First-principles data

We ran DFT-PBEsol on the (100) face of YAgS2 (space group P2/m) (13.0 Å slab) and found that its EA is 3.33 eV.
We ran mTASK on the (110) surface of half-Heusler ZrPdGe (space group F-43m) (4.3 Å film) and found that its EA is 2.82 eV.